Simulation summary

According to r2SCAN meta-GGA, GaRh$_{2}$Zr (112) (I4/mmm) has an E$_{vac}$ − E$_{F}$ of 4.20 eV.
According to the study of a defect (r2SCAN, against HSE06's band edges), Cd on Al's site in Al2SiTe (I-42d) has an E$_{form}$ (mid-gap Fermi level, growth conditions favoring the defect) of 1.00 eV.
According to r2SCAN meta-GGA, Ca$_{2}$SiZn$_{5}$ (Cmcm) has a crystallographic density D$_{x}$ of 4.76 g/cm3, a decomposition energy (negative if stable) of 43 meV per atom, a cohesive energy E$_{c}$ of 2.35 eV per atom and a density of states at the Fermi level of 0.52 per eV per atom.
At the HSE06 hybrid DFT level, CaS$_{4}$SnZn (Fdd2) shows a theoretical band gap of 3.23 eV.
According to DD-r2SCANH, NdRbSe$_{2}$ (R-3m) (remark: 4f levels left out) has a theoretical band gap of 3.27 eV.
According to r2SCAN+rVV10, Cd$_{16}$Mg$_{7}$Se$_{32}$WZn$_{8}$ (P1) has an E$_{f}$ of -0.83 eV per atom.
At the r2SCAN meta-GGA level, the (110) surface of Cd2Nb2O7 (Fd-3m) shows a surface energy σ of 1.24 J/m².
According to r2SCAN meta-GGA, titanium niobium oxide (40-1) (Cm) (remark: may be polar) has a surface energy σ of 1.07 J/m².
According to HSE06 hybrid DFT, ordered HgTe$_{0.5}$S$_{0.5}$ (Cm) has a theoretical band gap of 0.00 eV.
At the r2SCAN meta-GGA level, MgNi$_{2}$O$_{5}$ (010) (Cmcm) shows a surface energy σ of 0.42 J/m².
According to HSE06 hybrid DFT, Ca$_{2}$O$_{4}$Zr (Pbam) has a theoretical band gap of 5.51 eV.
According to HSE06 hybrid DFT, Ag$_{2}$BInSe$_{4}$ (I-4) has a hole Fermi surface complexity factor (HSE06) of 3.3, a hole mass m$_{h}$ along the lowest-mass direction with the HSE06 hybrid functional of 0.71 m_e, a m$_{h}$* in the heaviest direction (HSE06) of 1.25 m_e, a smallest HSE06-calculated vertical energy distance from the hole band to the next band near the VB edge of 0.10 eV, an assured hole Fermi surface complexity factor (HSE06) of 2.0 and an assured m*$_{DOS}$,h (HSE06) of 1.40 m_e.